Within HISS, missing oxygen atom in amorphous In-Ga-Zn oxide with In, Ga and Zn in the atomic ratio 5:1:3 (22 electron-trapping sites sampled, Fermi level at the CBM) (remark: a learned potential made the glass; not checked against measurements) is found to have a fraction of sites with thermodynamically stable charge state 0 of 50 % and a fraction of sites with thermodynamically stable charge state +2 of 50 %. missing oxygen atom in amorphous In-Ga-Zn oxide with In, Ga and Zn in the atomic ratio 2:3:1 (32 electron-trapping sites sampled, Fermi level at the CBM) was studied in DD-PBE0 (remark: a learned potential made the glass; not checked against measurements), where its fraction of sites with thermodynamically stable charge state 0 equals 84 % and its fraction of sites with thermodynamically stable charge state +2 equals 16 %. an O vacancy in amorphous In-Ga-Zn oxide (In:Ga:Zn = 3:2:1) (32 sampled sites that can trap electrons, Fermi level at the conduction band minimum) was studied in DD-PBE0 (remark: a learned potential made the glass; not checked against measurements), where its fraction of sites with thermodynamically stable charge state 0 equals 66 % and its fraction of sites with thermodynamically stable charge state +2 equals 34 %. an O vacancy holding two H in amorphous In-Ga-Zn oxide (In:Ga:Zn = 1:3:6) (8 sampled sites that can trap electrons, Fermi level at the conduction band minimum) was studied in DD-PBE0 (remark: a learned potential made the glass; not checked against measurements), where its fraction of sites with thermodynamically stable charge state 0 equals 88 % and its fraction of sites with thermodynamically stable charge state +2 equals 12 %. Within HSE06 (relaxed in HSE06), an O vacancy in amorphous In-Ga-Zn oxide (In:Ga:Zn = 1:3:2) (32 sampled sites that can trap electrons, Fermi level at the conduction band minimum) (remark: a learned potential made the glass; not checked against measurements) is found to have a fraction of sites with thermodynamically stable charge state 0 of 88 % and a fraction of sites with thermodynamically stable charge state +2 of 12 %. missing oxygen atom in amorphous In-Zn oxide with an In-to-Zn atomic ratio of 1:2 (26 electron-trapping sites sampled, Fermi level at the CBM) was studied in DD-PBE0 (remark: a learned potential made the glass; not checked against measurements), where its fraction of sites with thermodynamically stable charge state 0 equals 62 % and its fraction of sites with thermodynamically stable charge state +2 equals 38 %. two H at a single O vacancy site in amorphous Ga Zn oxide with Ga and Zn in the atomic ratio 2:1 (8 electron-trapping sites sampled, Fermi level at the CBM) was studied in hybrid DFT (HSE06) (remark: a learned potential made the glass; not checked against measurements), where its fraction of sites with thermodynamically stable charge state 0 equals 62 % and its fraction of sites with thermodynamically stable charge state +2 equals 38 %. Within DD-PBE0, missing oxygen atom in amorphous In-Ga oxide with an In-to-Ga atomic ratio of 1:2 (32 electron-trapping sites sampled, Fermi level at the CBM) (remark: a learned potential made the glass; not checked against measurements) is found to have a fraction of sites with thermodynamically stable charge state 0 of 81 % and a fraction of sites with thermodynamically stable charge state +2 of 19 %. Within DD-PBE0, an O vacancy in amorphous In-Ga-Zn oxide (In:Ga:Zn = 1:1:2) (32 sampled sites that can trap electrons, Fermi level at the conduction band minimum) (remark: a learned potential made the glass; not checked against measurements) is found to have a fraction of sites with thermodynamically stable charge state 0 of 97 % and a fraction of sites with thermodynamically stable charge state +2 of 3 %. V_O defect in amorphous InGaZnO<sub>4</sub> with a low density of 5.24 g/cm³ (32 electron-trapping sites sampled, Fermi level at the CBM) was studied in HISS (remark: a learned potential made the glass; not checked against measurements), where its fraction of sites with thermodynamically stable charge state 0 equals 94 % and its fraction of sites with thermodynamically stable charge state +2 equals 6 %.